* clean (0001) facet of Ru, reaction triazole → C2H2N3* + H* (by C-H scission; triazole = 1,2,4-triazole), 1.01 nm² slab cell, gas phase at 10 Pa: transition-state theory on rev-vdW-DF2//r²SCAN+rVV10 (remark: this method missed its lab check on sticking probabilities; assumes that the H is carried off) log10 of net reaction events per site per second at 150 °C, disregarding competing reactions 4.5, log10 of net reaction events per site per second at 250 °C, disregarding competing reactions 4.4, log10 of net reaction events per site per second at 350 °C, disregarding competing reactions 4.4, log10 of net reaction events per site per second at 450 °C, disregarding competing reactions 4.4
* a-Si3N4 with an areal density of 4.3 per nm² for NH2 and 4.3 per nm² for NH, reaction [C5H7O2]* + MoO2Cl2 → Cl* + [C5H7O2]MoO2Cl at a full inhibitor layer of acetylacetone (enol) (bound by Hacac + NH2* → C5H7O2* + NH3; 3.4 per nm²), 1.16 nm² slab cell, gas phase at 10 Pa: transition-state theory on HSE06-D3(BJ)//r²SCAN+rVV10 (remark: not checked against measurements; a higher saddle may lie on the way; its edge-sharing tetrahedra may be unusually reactive; one patch of a glass that a learned potential made; the slab has a lower form; with estimated vibrations) log10 of net reaction events per site per second at 250 °C, disregarding competing reactions -26.4, log10 of net reaction events per site per second at 400 °C, disregarding competing reactions -20.6, log10 of net reaction events per site per second at 550 °C, disregarding competing reactions -16.8
* clean (110) facet of W, reaction MoCl5 → MoCl4* + Cl* at a full inhibitor layer of pentanenitrile (bound by BuCN → C5H8N* + ½ H2; 2.7 per nm²), 1.48 nm² slab cell, gas phase at 10 Pa: transition-state theory on r²SCAN+rVV10 (remark: not checked against measurements; an unconfirmed saddle; the inhibitors move aside, over an unknown barrier; the product can fall back, so it assumes a further step that takes 1 s; with estimated vibrations) log10 of net reaction events per site per second at 250 °C, disregarding competing reactions -0.1, log10 of net reaction events per site per second at 400 °C, disregarding competing reactions 0.0, log10 of net reaction events per site per second at 550 °C, disregarding competing reactions -2.0
* bare Mo(110), reaction PhSH → SPh* + H* (by S-H scission; PhSH = benzenethiol), 1.12 nm² cell, gas at 10 Pa: transition-state theory on optB88-vdW//r²SCAN+rVV10 (remark: r2SCAN+rVV10 missed its lab check on sticking probabilities; an upper limit; no saddle was found) log10 of net reaction events per site per second at 150 °C, disregarding competing reactions 4.4, log10 of net reaction events per site per second at 250 °C, disregarding competing reactions 4.3, log10 of net reaction events per site per second at 350 °C, disregarding competing reactions 4.3, log10 of net reaction events per site per second at 450 °C, disregarding competing reactions 4.3
* hydroxylated m-HfO2(-111) (2.3 terminal OH/nm², 2.3 bridging OH/nm²), reaction OH* + aniline → NHPh* + H2O, 1.31 nm² slab cell, gas phase at 10 Pa: transition-state theory on rev-vdW-DF2//r²SCAN+rVV10 (remark: this method missed its lab check on sticking probabilities; a lower path may exist; an unconfirmed saddle; with estimated vibrations) log10 of net reaction events per site per second at 150 °C, disregarding competing reactions -2.5, log10 of net reaction events per site per second at 250 °C, disregarding competing reactions 0.4, log10 of net reaction events per site per second at 350 °C, disregarding competing reactions 0.8, log10 of net reaction events per site per second at 450 °C, disregarding competing reactions 0.9
* methylated amorphous SiO2 (a model of SiOCH), with 2.8 Si-CH3 and 1.4 OH per nm², carrying the product of O-H* + Ru(dmbd)(CO)3 → O-Ru(CO)3(dmbd·H)*, reaction Ru(CO)3(dmbd·H)* + H2 → Ru(CO)2(dmbd·H)(H2)* + CO, 1.45 nm² cell, gas at 10 Pa: transition-state theory on r²SCAN+rVV10 (remark: not checked against measurements; one patch of a glass that a learned potential made; the ligand could probably leave far faster unaided; the saddle may be that of another motion; the slab may have a lower form; with estimated vibrations) log10 of net reaction events per site per second at 150 °C, disregarding competing reactions -13.8, log10 of net reaction events per site per second at 250 °C, disregarding competing reactions -10.4, log10 of net reaction events per site per second at 350 °C, disregarding competing reactions -8.1, log10 of net reaction events per site per second at 450 °C, disregarding competing reactions -6.5
* non-crystalline Al2O3 with 7.2 surface OH groups per square nanometer, reaction [C2H3O2]* + Mo(MeCp)(CO)2(NO) → [C2H3O2]Mo(MeCp)(CO)(NO)* + CO (Mo(MeCp)(CO)2(NO) = dicarbonyl(methylcyclopentadienyl)(nitrosyl)molybdenum) at a full inhibitor layer of acetic acid (bound by AcOH + OH* → C2H3O2* + H2O; 5.4 per nm²), less one molecule per cell,, 1.11 nm² slab cell, gas phase at 10 Pa: transition-state theory on r²SCAN+rVV10 (remark: not checked against measurements; an unconfirmed saddle; one patch of a glass that a learned potential made; the reference layer relaxed to a lower form; the slab has a lower form; with estimated vibrations) log10 of net reaction events per site per second at 150 °C, disregarding competing reactions -13.5, log10 of net reaction events per site per second at 250 °C, disregarding competing reactions -11.1, log10 of net reaction events per site per second at 350 °C, disregarding competing reactions -9.5
* clean (111) facet of Cu, reaction CoCp2 → C10H9Co* + H* (by C-H scission; CoCp2 = bis(cyclopentadienyl)cobalt) at a full inhibitor layer of aniline (bound by aniline → C6H6N* + ½ H2; 5.4 per nm²), less one molecule per cell,, 1.48 nm² slab cell, gas phase at 10 Pa: transition-state theory on rev-vdW-DF2//r²SCAN+rVV10 (remark: not checked against measurements; a higher saddle may lie on the way; an unconfirmed saddle; assumes that the H is carried off; with estimated vibrations) log10 of net reaction events per site per second at 150 °C, disregarding competing reactions -36.8, log10 of net reaction events per site per second at 250 °C, disregarding competing reactions -30.0, log10 of net reaction events per site per second at 350 °C, disregarding competing reactions -25.4
* amorphous WO3 with 4.1 OH per nm² (a model of tungsten's native oxide), reaction SiMe3(NMe2) → SiC5H15N(H)* (in which the surface's O-H bond parts, with what it took from the surface in brackets; SiMe3(NMe2) = (dimethylamino)trimethylsilane), 1.46 nm² cell, gas at 10 Pa: transition-state theory on r²SCAN+rVV10 (remark: this method missed its lab check on sticking probabilities; no saddle was found; one patch of a glass that a learned potential made; the product can fall back, so it assumes a further step that takes 1 s) log10 of net reaction events per site per second at 150 °C, disregarding competing reactions 3.9, log10 of net reaction events per site per second at 250 °C, disregarding competing reactions 0.5, log10 of net reaction events per site per second at 350 °C, disregarding competing reactions -1.9, log10 of net reaction events per site per second at 450 °C, disregarding competing reactions -3.6
* native copper oxide modeled as Cu2O(100) with 5.6 bridging OH nm⁻², reaction C6H11O* + H* → C6H12O at a full inhibitor layer of 3-hexyne (bound by hexyne + H* → C6H11*; 2.8 per nm²), 1.43 nm² of surface per supercell: transition-state theory on HSE06-D3(BJ)//r²SCAN+rVV10 (remark: r2SCAN+rVV10 missed its lab check on layers' densities and losses) log10 of net reaction events per site per second at 150 °C, disregarding competing reactions -17.0, log10 of net reaction events per site per second at 250 °C, disregarding competing reactions -10.0, log10 of net reaction events per site per second at 350 °C, disregarding competing reactions -5.4, log10 of net reaction events per site per second at 450 °C, disregarding competing reactions -2.0
* bare TiN(100), reaction MoOCl4 → MoOCl3* + Cl* at a full inhibitor layer of acetylacetone (enol) (bound by Hacac → C5H7O2* + ½ H2; 3.4 per nm²), 1.78 nm² cell, gas at 10 Pa: transition-state theory on r²SCAN+rVV10 (remark: not checked against measurements; a product has no bond to the surface, and might desorb; each molecule is taken to wait as the bound ion; its electronic state is in doubt; the adsorbed precursor is ionized, so this holds only at about one per cell; the product can fall back, so it assumes a further step that takes 1 s; with estimated vibrations) log10 of net reaction events per site per second at 250 °C, disregarding competing reactions -6.0, log10 of net reaction events per site per second at 400 °C, disregarding competing reactions -5.1, log10 of net reaction events per site per second at 550 °C, disregarding competing reactions -4.5
* model native oxide of Mo: a-MoO3, 4.1 OH nm⁻², reaction [C4H9O3P]H* + MoO2Cl2 → [C4H9O3P]MoO2Cl* + HCl at a full inhibitor layer of butylphosphonic acid (bound by BuPO3H2 + OH* → PC4H10O3* + H2O; 3.4 per nm²), less one molecule per cell,, 1.46 nm² slab cell, gas phase at 10 Pa: transition-state theory on rev-vdW-DF2//r²SCAN+rVV10 (remark: not checked against measurements; a structure isn't fully relaxed; from a constrained structure, not a true saddle; one patch of a glass that a learned potential made; the reference layer relaxed to a lower form; with estimated vibrations) log10 of net reaction events per site per second at 250 °C, disregarding competing reactions -2.7, log10 of net reaction events per site per second at 400 °C, disregarding competing reactions -2.4, log10 of net reaction events per site per second at 550 °C, disregarding competing reactions -2.1
* non-crystalline TiO2 with 4.1 surface OH groups per square nanometer, reaction [C2H5O]* + Ru(tmm)(CO)3 → [C2H5O]Ru(tmm)(CO)2* + CO (Ru(tmm)(CO)3 = tricarbonyl(trimethylenemethane)ruthenium) at a full inhibitor layer of ethanol (bound by EtOH + OH* → C2H5O* + H2O; 4.1 per nm²), 1.46 nm² slab cell, gas phase at 10 Pa: transition-state theory on ωB97M-V//r²SCAN+rVV10 (remark: not checked against measurements; an unconfirmed saddle; one patch of a glass that a learned potential made; the separated products may be too high; with estimated vibrations) log10 of net reaction events per site per second at 150 °C, disregarding competing reactions -11.3, log10 of net reaction events per site per second at 250 °C, disregarding competing reactions -9.3, log10 of net reaction events per site per second at 350 °C, disregarding competing reactions -8.0
* clean (0001) facet of Co, reaction MoF6 → MoF5* + F*, 0.84 nm² slab cell, gas phase at 10 Pa: transition-state theory on optB88-vdW//r²SCAN+rVV10 (remark: r2SCAN+rVV10 missed its lab check on sticking probabilities; other bonds change too; the product can fall back, so it assumes a further step that takes 1 s) log10 of net reaction events per site per second at 150 °C, disregarding competing reactions 0.7, log10 of net reaction events per site per second at 250 °C, disregarding competing reactions 0.3, log10 of net reaction events per site per second at 350 °C, disregarding competing reactions -0.6, log10 of net reaction events per site per second at 450 °C, disregarding competing reactions -2.2